First-principles data

Q: What does DFT (r2SCAN) give for NaLi$_4$ReO$_6$ [C2]?
A: The computed E$_g$ is 2.68 eV.

Q: What does hybrid DFT (HSE06) give for KWSbO$_6$ [Imma]?
A: The computed E$_g$ is 4.32 eV.

Task: estimate the DFT (r2SCAN) result for SrPaPd$_2$P$_2$ [P$\bar{3}$m1].
Answer: computed E$_g$ 0.00 eV

Task: estimate the hybrid DFT (HSE06) result for GeCl2 [P-3].
Answer: computed E$_g$ 3.60 eV

Task: estimate the hybrid DFT (HSE06) result for trifluorosilanol [Pc].
Answer: computed E$_g$ 8.80 eV

Q: What does hybrid DFT (HSE06) give for TlLaSe2 [Fd-3m]?
A: The computed E$_g$ is 1.96 eV.

Q: What does DD-RSH-CAM with spin-orbit coupling give for CaGeN2 [I-42d]?
A: The computed E$_g$ is 4.51 eV.

Q: What does hybrid DFT (HSE06) give for NaBeH$_3$ [Pnma]?
A: The computed E$_g$ is 5.11 eV.

Task: estimate the DFT (r2SCAN) result for NdTiNbO$_6$ [P2$_1$2$_1$2$_1$] (remark: 4f levels left out).
Answer: computed E$_g$ 3.52 eV

Q: What does hybrid DFT (HSE06) give for dimagnesium titanate [R3m]?
A: The computed E$_g$ is 4.54 eV.

Experimentally, PbO (α-PbO litharge, tetragonal, P4/nmm) has a band gap of 1.92 eV.
Task: estimate the hybrid DFT (HSE06) result for plumbous oxide [P2$_1$/m].
Answer: computed E$_g$ 2.74 eV

Q: What does DFT (r2SCAN) give for PdTeS [Pca2$_1$]?
A: The computed E$_g$ is 0.62 eV.

Task: estimate the TASK result for SrGaAsO [P6$_3$mc].
Answer: computed E$_g$ 2.40 eV

Q: What does hybrid DFT (HSE06) give for CaSnTe2 [P4/mmm]?
A: The computed E$_g$ is 0.72 eV.

Q: What does r2SCAN+rVV10 give for Tl$_3$BaInI$_6$ [Cmc2$_1$]?
A: The computed E$_g$ is 2.42 eV.

Task: estimate the DFT (r2SCAN) result for rubidium fluoroborate [R3m].
Answer: computed E$_g$ 8.79 eV